DFT results

Crystal, Case, Theory, Remark, Result
polar o-HfO2 with 6.25% of the cations replaced by Sn, "(111) film at -2% biaxial strain, one quasi-random Hf30Sn2O64 cell, uniform polarization reversal through the tetragonal structure", r2SCAN+rVV10, -, transition-state cell volume normalised by the number of cation sites 33.21 Å3; theoretical band gap (at the transition state) 4.62 eV
antipolar orthorhombic ZrO2 (Pbca) with 6.25% of the cations replaced by V and 3.12% of the anions by N, "stress-free, one quasi-random Zr30V2O62N2 cell", r2SCAN+rVV10, -, volume per cation site 33.32 Å3
zinc blende AlN with Ga on 8.33% of the cation sites and Y on 8.33% of the cation sites, "stress-free, one quasi-random Al40Ga4Y4N48 cell", r2SCAN+rVV10, -, volume per cation site 22.00 Å3
polar orthorhombic HfO2 (space group 29) with cation-site Y at 12.5% and compensating O vacancies on 3.12% of the O sublattice, "(001) film at +2% biaxial strain, one quasi-random Hf28Y4O62 cell", r2SCAN+rVV10, -, volume per cation site 34.82 Å3; mean polar displacement of the anions from their fluorite sites 0.232 Å; mean in-plane stress (tensile positive) 7.7 GPa
polar orthorhombic ZrO2 (space group 29) with cation-site Er at 6.25% and compensating O vacancies on 1.56% of the O sublattice, "(111) film at 0% biaxial strain, one quasi-random Zr30Er2O63 cell, uniform polarization reversal with oxygen crossing the cation planes, through Pbcm", r2SCAN+rVV10, 4f levels left out, transition-state cell volume normalised by the number of cation sites 33.65 Å3; theoretical band gap (at the transition state) 3.63 eV
polar orthorhombic HfO2 (space group 29) with cation-site La at 6.25% and compensating O vacancies on 1.56% of the O sublattice, "(111) film at -3% biaxial strain, one quasi-random Hf30La2O63 cell, lowest unconstrained path found for polarization reversal in 32 formula units", r2SCAN+rVV10, -, transition-state cell volume normalised by the number of cation sites 32.79 Å3; theoretical band gap (at the transition state) 3.78 eV
polar orthorhombic HfO2 (space group 29) with cation-site Al at 12.5% and compensating O vacancies on 3.12% of the O sublattice, "(001) film at 0% biaxial strain, one quasi-random Hf28Al4O62 cell, lowest unconstrained path found for polarization reversal in 32 formula units", r2SCAN+rVV10, a more distorted form of the stress-free polar phase is lower, transition-state cell volume normalised by the number of cation sites 32.98 Å3; theoretical band gap (at the transition state) 4.61 eV
polar o-Hf0.5Zr0.5O2 co-doped with cation-site Al (6.25%) and anion-site F (3.12%), "stress-free, one quasi-random Hf15Zr15Al2O62F2 cell", r2SCAN+rVV10, -, volume per cation site 33.36 Å3; mean polar displacement of the anions from their fluorite sites 0.253 Å
"zb-ZnO:Na,Sc with Na on 25% and Sc on 25% of cation sites", "stress-free, one quasi-random Zn24Na12Sc12O48 cell", r2SCAN+rVV10, -, volume per cation site 26.16 Å3
polar o-Hf0.5Zr0.5O2 co-doped with cation-site Ta (12.5%) and anion-site N (6.25%), "stress-free, one quasi-random Hf14Zr14Ta4O60N4 cell, uniform polarization reversal with oxygen crossing the cation planes, through Pbcm", r2SCAN+rVV10, -, transition-state cell volume normalised by the number of cation sites 32.66 Å3; theoretical band gap (at the transition state) 3.50 eV